Crystal & Space group & System & Method & Result \\
\hline
Al8Ir2Ti & Immm, #71 & - & r²SCAN+SOC & average DOS within approximately ±0.4 eV of the Fermi level 0.308 states/eV per atom \\
TaMo3Se6Te2 & P1 & - & SG4 & average DOS within approximately ±0.4 eV of the Fermi level 0.387 states/eV per atom \\
Rh6BaGe4 & P-6m2, #187 & neutral Rh monovacancy (5-fold site), periodic cell with 33 atoms & DFT-LDA & average DOS within approximately ±0.4 eV of the Fermi level 0.426 states/eV per atom \\
BiPdBaSb & P21/m, #11 & neutral Pd self-interstitial, periodic cell with 32 atoms & optPBE-vdW & average DOS within approximately ±0.4 eV of the Fermi level 0.401 states/eV per atom \\
SrMg2In9 & P4/mmm & - & DFT-LDA & average DOS within approximately ±0.4 eV of the Fermi level 0.468 states/eV per atom \\
FeZr3 & P4/mmm, #123 & Fe-site Mn, on 1 of 8 sublattice sites & r²SCAN & average DOS within approximately ±0.4 eV of the Fermi level 1.115 states/eV per atom; DOS spin polarization near E_F -15.70 %; net μ_spin per cell 11.48 μB; largest single-site spin moment (m_max) 3.783 μB \\
NbPbO3 & Pm-3m, #221 & neutral Pb monovacancy, periodic cell with 40 atoms & r²SCAN & average DOS within approximately ±0.4 eV of the Fermi level 0.316 states/eV per atom \\
Ni9Ge2As & P4/mmm & neutral As vacancy, 48-atom cell & GGA-PBEsol & average DOS within approximately ±0.4 eV of the Fermi level 0.813 states/eV per atom \\
TaTi2 & P21/m, #11 & Ti-site Ag (site 1 of 8), on 1 of 32 sublattice sites & r²SCAN+SOC & average DOS within approximately ±0.4 eV of the Fermi level 1.355 states/eV per atom \\
Zn2Pd8P & P4/mmm, #123 & - & GAM & average DOS within approximately ±0.4 eV of the Fermi level 0.630 states/eV per atom \\
Ag3TeS3 & P21/m, #11 & - & GGA-PBEsol & average DOS within approximately ±0.4 eV of the Fermi level 0.242 states/eV per atom \\
Mg17Ba2 & R-3m, #166 & - & GGA-PBEsol & average DOS within approximately ±0.4 eV of the Fermi level 0.507 states/eV per atom \\
Sn4Ag3AuBa2 & P-4m2, #115 & - & rMS-RPBEl & average DOS within approximately ±0.4 eV of the Fermi level 0.469 states/eV per atom \\
AlCuPdY3Mg3 & P3, #143 & neutral Mg self-interstitial, periodic cell with 27 atoms & optPBE-vdW & average DOS within approximately ±0.4 eV of the Fermi level 0.673 states/eV per atom \\
Pd2Sn & P-62m & neutral Sn vacancy (9-fold site), 27-atom cell & rev-vdW-DF2 & average DOS within approximately ±0.4 eV of the Fermi level 0.416 states/eV per atom \\
Nb2Cr2C3Si & P3m1, #156 & Si-site Sn (12-fold site), 25% Sn-doped & HSE & average DOS within approximately ±0.4 eV of the Fermi level 0.273 states/eV per atom; DOS spin polarization near E_F 14.66 %; net μ_spin per cell 19.52 μB; largest single-site spin moment (m_max) 2.586 μB \\